Computed values

Compound & Symmetry & System & Method & Vacuum work function [eV] \\
\hline
NbPd6Al (112) surface & #123 & - & r2SCAN & 4.82 \\
Zr5Pb3B (11-20) surface & #193 & - & r2SCAN & 4.23 \\
MnRu3 & P63/mmc & (20-21) surface & r2SCAN & 4.73 \\
Tb2NiAl4Si2 (001) surface & #139 & non-spin-polarized & r2SCAN & 2.57 \\
W5Si3-type V5Si3 (101) surface & - & - & r2SCAN & 4.21 \\
ZrCu4Ag & F-43m & (110) surface & PBEsol & 4.55 \\
Cu2Al3 (11-20) surface & #164 & - & r2SCAN & 4.56 \\
BaPt & P63/mmc & (11-24) surface & r2SCAN+rVV10 & 2.53 \\
tetragonal TaNi3 (111) surface & - & non-spin-polarized & r2SCAN & 4.49 \\
FeAl2O4 (100) surface & #227 & - & r2SCAN & 3.84 \\
Li2Mg2Ag5 (021) surface & #2 & - & r2SCAN & 3.98 \\
BiNiSe (201) surface & #198 & non-spin-polarized & RPBE & 4.31 \\